## HfZrMoTe6 in P3m1, #156
rev-vdW-DF2 results
enthalpy of formation: -0.56 eV/atom

## MgFeO2 in P4/mmm, #123
PBEsol results
enthalpy of formation: -1.77 eV/atom

## KInS in Cmcm, #63
LDA results
remark: doubtful: it includes the strain energy of another functional's geometry
enthalpy of formation: -0.85 eV/atom

## Hf2ZrTiS8 in Pm
vdW-DF results
enthalpy of formation: -1.76 eV/atom

## MgGe2HgTe4 in P2/m, #10
PET-OMat-S (machine-learned potential) results
enthalpy of formation: -0.23 eV/atom

## RuCuAl2 in Fm-3m, #225
r2SCAN results
enthalpy of formation: -0.49 eV/atom

## Ga3Al2N3P2 in R3m
r²SCAN+SOC results
enthalpy of formation: -0.56 eV/atom

## Ca2AlTaO6 in Fm-3m, #225
SevenNet-l3i5 (machine-learned potential) results
enthalpy of formation: -3.03 eV/atom

## TaIrSi in F-43m
PET-MAD-S 1.6 (machine-learned potential) results
enthalpy of formation: -0.79 eV/atom

## L12 TiRh3
PBEsol results
enthalpy of formation: -0.64 eV/atom

## YAgOTe in R-3m, #166
MACE-MPA-0 (machine-learned potential) results
enthalpy of formation: -1.79 eV/atom

## Au3InSb2 in I4/mmm
r2SCAN results
enthalpy of formation: -0.11 eV/atom

## CaMg2Sb2 in P-3m1
PBEsol results
enthalpy of formation: -0.73 eV/atom

## RbLaSSe in R3m, #160
PBEsol results
enthalpy of formation: -1.84 eV/atom

## BaCaZnBiAs in Cmc21
MACE-MPA-0+D3(BJ) (machine-learned potential) results
enthalpy of formation: -0.83 eV/atom

## WTlOI4 in C2/m, #12
rVV10 results
enthalpy of formation: -0.99 eV/atom

## KNaO6At2 in R3, #146
PBEsol results
enthalpy of formation: -1.02 eV/atom

## CdPb2Zn2Se5 in R3m
PBEsol results
enthalpy of formation: -0.44 eV/atom

## Cs3KH4 in Pm-3m, #221
PET-OMAD-S (machine-learned potential) results
enthalpy of formation: -0.18 eV/atom

## Sc3AsS2 in Immm, #71
PBEsol results
enthalpy of formation: -1.83 eV/atom

## WP in P63/mmc, started as wurtzite
HSE06 results
remark: doubtful: it includes the strain energy of another functional's geometry
enthalpy of formation: 0.36 eV/atom

## MgNiP in P-6m2, #187
LDA results
enthalpy of formation: -0.63 eV/atom

## BaTiIrGa in F-43m
SevenNet-l3i5 (machine-learned potential) results
enthalpy of formation: 0.14 eV/atom

## BAl2InN3P in Amm2, #38
PBEsol results
enthalpy of formation: -0.67 eV/atom

## HfPt2Se5Te in P3m1, #156
r²SCAN+rVV10 results
remark: doubtful: it includes the strain energy of another functional's geometry
enthalpy of formation: -0.79 eV/atom

## Pt6AgSb in Fm-3m, #225
LDA results
enthalpy of formation: -0.11 eV/atom

## wurtzite aluminum monophosphide
RPA@r²SCAN results
enthalpy of formation: -0.81 eV/atom
measured: AlP (F-43m): formation enthalpy = -39.8 kcal/mol (298 K)

## Ti3CuAl2 in P4/mmm
MACE-MPA-0 (machine-learned potential) results
enthalpy of formation: -0.30 eV/atom

## In2Ga2AlSb5 in I-4m2, #119
PET-OMAD-S (machine-learned potential) results
enthalpy of formation: -0.09 eV/atom

## Al5NAs3Sb in Cm, #8
PBEsol results
enthalpy of formation: -0.39 eV/atom

## Ti2WAl3 in Cmmm, #65
OFR2 results
enthalpy of formation: -0.31 eV/atom

## KAgO2 in Pmmm, #47
SCAN results
enthalpy of formation: -0.87 eV/atom